Computed values

gaseous Os(OH)3, name: trihydroxoosmium by B2GP-PLYP-D3(BJ)//ωB97X-D3(BJ) (remark: not checked against measurements; a ground state's spin is unsure) => adiabatic electron affinity 1.28 eV, anion vertical detachment energy 1.39 eV
methylated amorphous SiO2 (a model of SiOCH), with 2.8 Si-CH3 and 1.4 OH per nm², SiCl4 adsorbed, 1.45 nm² cell by optB88-vdW//r2SCAN+rVV10 (remark: not checked against measurements; one patch of a glass that a learned potential made; the slab may have a lower form) => molecular adsorption energy (negative if bound) -0.63 eV
pristine rutile TiO2(110), Hf atom (in Cl3Hf; bonded to 3 Cl, and to 3 O of the surface) of the adsorbed product of the step HfCl4 → HfCl3* + Cl*, coverage = 0.87/nm2 by PBEsol ΔSCF on r2SCAN+rVV10 geometries (remark: not checked against measurements; the product may have lower forms; less sure for a transition metal in a compound) => core-level Hf 4f7/2 binding-energy shift (relative to Hf bonded to 4 Cl in gaseous HfCl4) -1.78 eV
amorphous InGaZnO4, O atom (bonded to 1 In, 2 Ga and 1 Zn; 2.49 Å from the defect) at an O vacancy holding one H (charge -1; as H on metal; the missing O was bonded to 2 Ga and 1 Zn; nearest metals In at 2.0 Å, In at 2.1 Å, In at 2.4 Å, Ga at 2.8 Å and Ga at 3.5 Å) by LAK on r2SCAN geometries (remark: such values missed their lab check; a learned potential made the glass; it may ionize in a larger cell; metals trap two of the electrons, and in HSE06 such forms are almost never as stable as charge +1) => quadrupole coupling C_Q of ¹⁷O 1.54 MHz
free pair of neutral sulfur and bismuth atoms, lowest-energy electronic state found by scalar-relativistic r2SCAN => highest occupied orbital energy (2.2 Å apart) -4.49 eV
F-43m GaAs with [Te_As] = 1.4×10²¹ cm⁻³ (6.25% of As sites), periodic dopants in charge state q = 0, undoped lattice parameters from r2SCAN, w/o SOC by r²SCAN (remark: not checked against measurements) => shift of the valence band edge on doping (aligned at the host's cores) -0.098 eV, spectral weight kept by the valence band edge 99 %, share of the valence band edge on Te 5.9 %, shift of the conduction band edge on doping (aligned at the host's cores) -0.033 eV, spectral weight kept by the conduction band edge 96 %, share of the conduction band edge on Te 1.7 %
gaseous MoFCl⁺, quartet, cation of: chlorofluoromolybdenum by r2SCAN-D4//ωB97X-D3(BJ) (remark: the doublet is spin-contaminated, so the true gap may differ much) => electronic energy of the doublet relative to the quartet 0.53 eV
α-Al2O3, tungsten interstitial (W_i), lowest-energy configuration for each charge state by r²SCAN (remark: the same atoms are lower as another defect; a doubtful state; not checked against measurements) => relaxation volume (charge +4, Fermi level at the valence band top) 26.1 Å³, relaxation volume (charge +4, Fermi level at the conduction band bottom) 57.9 Å³, slope of the formation energy with tensile biaxial strain in the (001) plane (charge +4, Fermi level at the valence band top) -239 meV/%, slope of the formation energy with tensile strain under uniaxial stress along [100] (charge +4, Fermi level at the valence band top) -84 meV/%
reaction AlCpI* → Al(Cp)* + I* on Al/Co-terminated CoAl(110) by rev-vdW-DF2 (remark: close to its periodic image, so may depend on the cell's size; an earlier saddle may be higher) => Al-I distance in the transition state (breaking bond) 4.08 Å, magnitude of the transition state's imaginary frequency (rigid slab) 20 cm-1, zero-point correction to the forward barrier -0.01 eV
substitutional W on the Rh site at the Σ3 (111)[1-10] symmetric tilt grain boundary of CsCl-type RhAl, one segregated atom for every 0.61 nm² of boundary by GGA-PBEsol (remark: not checked against measurements) => segregation energy from a substitutional site in bulk RhAl (negative if bound) (most stable site) -0.84 eV
gaseous GeH2(NMe2), name: (dimethylamido)dihydridogermanium by ωB97M-V without VV10//ωB97X-D3(BJ) (remark: not checked against measurements) => mean static electronic polarizability 11.3 Å³
SiMe3F adsorbed on bare cubic TaN(100), distorted, adsorbed as the whole molecule, 0.65 per square nanometre by r2SCAN+rVV10 (remark: the thin slab distorts; the surface is metastable, as it has a lower form; at best metastable, as a reacted form is lower in r2SCAN+rVV10) => shortest bond from adsorbate F to surface Ta 2.28 Å, largest change in Si-F bond length on adsorption 0.047 Å
hexagonal La2O3 [P-3m1], Ge on La's site next to N on O's site, charge +2, at a 4-fold site of O, C1 symmetry, local vibrational mode: the highest of 3 found about its light atoms, an asymmetric O-N-Ge stretch by r²SCAN (remark: its lab check passed, but had no case like this; further local modes may be missing) => harmonic wavenumber 793 cm-1, harmonic wavenumber (¹⁵N in place of ¹⁴N at the defect's N) 776 cm-1, harmonic wavenumber (¹⁸O in place of ¹⁶O at an O 1.51 Å from the defect's N) 779 cm-1
SrTiO3-based perovskite alloy with 1 La on the Sr sublattice and 1 Al on the Ti sublattice per 8 formula units, one SQS realization, zero-stress geometry, s.g. P1, a ≤ b ≤ c in pseudocubic notation by r2SCAN+rVV10 (remark: not checked against measurements) => lattice constant a 3.877 Å, lattice constant b 3.884 Å, lattice constant c 3.884 Å, volume per formula unit 58.48 Å³, mean bond angle at the anions that join octahedra 171.6 degrees, largest deviation of a cell angle from 90° 0.1 degrees
pristine Cu(111), reaction SiH2(NEt2)2 → SiH(NEt2)2* + H* (SiH2(NEt2)2 = bis(diethylamino)silane), supercell area of 1.48 nm² by r2SCAN+rVV10 (remark: not checked against measurements) => reaction energy (from the separated reactants to the adsorbed products, with the surface annealed) -2.11 eV
SiMe3Cl adsorbed on a free monolayer of WS2, adsorbed as the whole molecule, 0.72 per square nanometre by rev-vdW-DF2//r2SCAN+rVV10 (remark: not checked against measurements) => adsorption energy (negative if bound) -0.36 eV
clean tungsten (110) surface, ordered monolayer of the phosphonic acid C8H19O3P (R-PO(OH)2 → RPO3H* + ½ H2, R = octyl), Γ = 4.72 molecules nm⁻², 1/cell by r2SCAN+rVV10 on rev-vdW-DF2 geometries (remark: this kind of calculation missed its lab check; such changes were mostly too negative) => change in work function on coating -3.25 eV
a-SiOCN containing 11 at.% H (Si40O40N18C10H14 cell), one HF molecule, solute at rest in its lowest-energy site in one amorphous cell, centred 2.15 Å from the nearest atom of the solute-free host, minimum solute–host separation r(H–O) = 1.58 Å by r2SCAN+rVV10 (remark: the glass is a bond-switching model; for the intact gas, which may also react with the glass) => Bader charge of the molecule -0.04 e, bond length in the molecule 0.962 Å, largest displacement of an atom of the glass 0.10 Å, strain energy of the glass 0.06 eV
diamond cubic Si [Fd-3m], substitutional tin atom (SnSi), neutral charge state, defect density 1×10²⁰ cm⁻³ by HSE06 (partly with r2SCAN force constants) + T-matrix and Boltzmann transport (remark: the same calculation in r2SCAN missed its lab check) => lattice thermal conductivity at 300 K (free paths limited by boundaries to 20 nm) 13.9 W/(m K), lattice thermal conductivity at 300 K (free paths limited by boundaries to 100 nm) 27.2 W/(m K), lattice thermal conductivity at 300 K (free paths limited by boundaries to 1000 nm) 41.9 W/(m K)
free pair of neutral nickel and niobium atoms, lowest state found, referenced to the free atoms by scalar-relativistic r2SCAN (remark: not checked against measurements) => interaction energy (1.2 Å apart) 36.80 eV, interaction energy (1.3 Å apart) 21.05 eV, interaction energy (1.4 Å apart) 11.49 eV, interaction energy (1.5 Å apart) 5.736 eV, interaction energy (1.6 Å apart) 2.218 eV, interaction energy (1.8 Å apart) -1.175 eV
aminated monoclinic HfO2(001), with 3.8 bridging NH2 and 3.8 bridging OH per nm², after adsorbing 7.6 HCl per nm², 1.05 nm² cell by r2SCAN+rVV10 (remark: a rebuilt layer, which a real surface needn't reach; from a provisional projection; the starting surface has a lower form) => mean Cl-Hf ICOHP (added Cl bonded to 1 Hf) -2.34 eV, mean Cl-Hf bond order ICOBI (added Cl bonded to 1 Hf) 0.36
amorphous oxide with a metal composition of In:Ga:Zn = 1:2:1, Zn atom (bonded to 4 O; 3.73 Å from the defect) at an O vacancy (charge +2; the missing O was bonded to 1 In and 2 Ga; nearest metals In at 1.8 Å, Ga at 1.9 Å, Ga at 2.2 Å, Ga at 3.5 Å and Zn at 3.7 Å) by r²SCAN (remark: such values missed their lab check; a learned potential made the glass; includes a lasting rearrangement of the glass) => quadrupole coupling C_Q of ⁶⁷Zn 34.8 MHz, field-gradient asymmetry η 0.18
Cl-terminated Si0.5Ge0.5(100)-(2×1) (one Cl per dimer atom) after adsorption of 0.8 O atoms/nm², reaction H2O(g) → O(surface) + H2(g), cell area 1.23 nm² by rev-vdW-DF2//r2SCAN+rVV10 (remark: r2SCAN+rVV10 missed its lab check on metals; a rebuilt layer, which a real surface needn't reach; one random arrangement of the alloy) => mean reaction energy (from zero up to this coverage) -1.08 eV
amorphous Ga-Zn-O with Ga:Zn = 1:1, Ga atom (neighbours O at 1.82, 1.83, 1.92 and 1.92 Å; nearest metal Zn at 2.84 Å; 7.72 Å from the defect) at an O vacancy holding one H (charge 0; as H on metal; the missing O was bonded to 2 Ga and 2 Zn; nearest metals Zn at 1.9 Å, Zn at 2.0 Å, Ga at 2.4 Å, Ga at 2.4 Å and Zn at 3.1 Å) by HSE06 on r2SCAN geometries (remark: not checked against measurements; a learned potential made the glass; this method's Ga and In couplings were 30 to 70% too small in two measured radicals; the isotropic part lacks core polarization; this form is never the stable one in HSE06) => isotropic ⁶⁹Ga hyperfine coupling 46.8 MHz, principal ⁶⁹Ga hyperfine value (smallest in size) 45.4 MHz, principal ⁶⁹Ga hyperfine value (middle in size) 45.6 MHz, principal ⁶⁹Ga hyperfine value (largest in size) 49.3 MHz